Simulation summary

Crystal  Symmetry  Case  Method  Remark  Result
tetragonal Sc₃Rh₂Pt  P4/mmm  -1% equibiaxial strain in (001)  v2-sregTM  doubtful: the k-mesh, or the interpolation on it, may be too coarse  density of states within about 0.2 eV of the Fermi energy 0.426 states/eV per atom
orthorhombic MnIrNiAl  Pmmm  -  PBEsol+SOC  -  density of states within about 0.2 eV of the Fermi energy 0.463 states/eV per atom; largest atomic spin magnetic moment 3.390 μ_B; max. abs. orbital moment on a single atom 0.033 μ_B
orthorhombic ZrNbTi₂Si₄  Pmmm  -  DFT-r2SCAN  -  density of states within about 0.2 eV of the Fermi energy 0.522 states/eV per atom
cubic LaGa  Pm3̄m  -  HSEsol  -  density of states within about 0.2 eV of the Fermi energy 0.348 states/eV per atom; average Fermi velocity 5.363 10⁵ m/s
TiNbNi2Zn2  P-3m1  +1.5% biaxial strain in the (0001) plane  HLE17  -  density of states within about 0.2 eV of the Fermi energy 0.670 states/eV per atom
cubic TaRuFeIn  F4̄3m  -  AM05  -  density of states within about 0.2 eV of the Fermi energy 0.227 states/eV per atom; average Fermi velocity 2.284 10⁵ m/s; G_H 111.0 GPa; E_VRH 287.3 GPa; C11 366.0 GPa; C12 166.4 GPa
monoclinic germanium carbide  P2₁/m  at 2.5 GPa  DFT-PBEsol  -  density of states within about 0.2 eV of the Fermi energy 0.163 states/eV per atom
hexagonal Ta₄AuC₂As  P6̄m2  +0.8% equibiaxial strain in (0001)  DFT-PBEsol  -  density of states within about 0.2 eV of the Fermi energy 0.346 states/eV per atom; energy difference ΔE with respect to the unstrained lattice 1.623 meV per atom; average of the two in-plane principal stresses (tension taken as positive) 2.667 GPa